Calculated properties

r2SCAN meta-GGA run on Li₅Pt₂Si in #115 finished: electronic density of states at the Fermi level N(E_F) = 0.27 per eV per atom
r2SCAN meta-GGA run on Ga₄Ir₄Ni₅ in #87 finished: electronic density of states at the Fermi level N(E_F) = 0.61 per eV per atom
r2SCAN meta-GGA run on Cu₃Pd₄Sb in #51 finished: electronic density of states at the Fermi level N(E_F) = 0.32 per eV per atom
r2SCAN meta-GGA run on Al₄GaRu₅ in #123 finished: electronic density of states at the Fermi level N(E_F) = 0.78 per eV per atom
r2SCAN meta-GGA run on AgMgRh in #156 finished: electronic density of states at the Fermi level N(E_F) = 0.44 per eV per atom
r2SCAN meta-GGA run on CSn₁₂Y₂₀ in #10 finished: electronic density of states at the Fermi level N(E_F) = 0.51 per eV per atom
r2SCAN meta-GGA run on AlCZr₂ in #166 finished: electronic density of states at the Fermi level N(E_F) = 0.30 per eV per atom
r2SCAN meta-GGA run on MnRu₂W in #225 finished: electronic density of states at the Fermi level N(E_F) = 0.24 per eV per atom
r2SCAN meta-GGA run on MgPtCuIn in F-43m finished: electronic density of states at the Fermi level N(E_F) = 0.28 per eV per atom
r2SCAN meta-GGA run on Mn₃W₄ in #191 finished: electronic density of states at the Fermi level N(E_F) = 0.59 per eV per atom
r2SCAN meta-GGA run on BaS₁₆Ti₁₂ in #8 finished: electronic density of states at the Fermi level N(E_F) = 0.46 per eV per atom
r2SCAN meta-GGA run on MoNb₂Ta in #216 finished: electronic density of states at the Fermi level N(E_F) = 1.07 per eV per atom
r2SCAN+rVV10 run on AuBa₂Zn in #160 finished: electronic density of states at the Fermi level N(E_F) = 0.96 per eV per atom
r2SCAN meta-GGA run on IrSe₂ in #12 finished: electronic density of states at the Fermi level N(E_F) = 0.22 per eV per atom
r2SCAN meta-GGA run on Ca2Cu4Ga3 in Cmce finished: electronic density of states at the Fermi level N(E_F) = 0.36 per eV per atom
r2SCAN meta-GGA run on CuHfMgNi in #216 finished: electronic density of states at the Fermi level N(E_F) = 0.63 per eV per atom
r2SCAN meta-GGA run on Hf2ZrCo2Si3 in Cmcm finished: electronic density of states at the Fermi level N(E_F) = 0.52 per eV per atom
r2SCAN meta-GGA run on Y2PtIn3 in Pmm2 finished: electronic density of states at the Fermi level N(E_F) = 0.50 per eV per atom
r2SCAN meta-GGA run on RuScZn in #74 finished: electronic density of states at the Fermi level N(E_F) = 0.73 per eV per atom
r2SCAN meta-GGA run on La₄NSn₂ in #11 finished: electronic density of states at the Fermi level N(E_F) = 0.21 per eV per atom
r2SCAN meta-GGA run on BaCu₄Ga₂ in #140 finished: electronic density of states at the Fermi level N(E_F) = 0.49 per eV per atom
r2SCAN meta-GGA run on CeMgP₂Pd₅ in #123 finished: electronic density of states at the Fermi level N(E_F) = 0.24 per eV per atom
r2SCAN meta-GGA run on LiCaSnN in I4mm finished: electronic density of states at the Fermi level N(E_F) = 0.22 per eV per atom
r2SCAN meta-GGA run on Ba6InAl in I4/mmm finished: electronic density of states at the Fermi level N(E_F) = 0.70 per eV per atom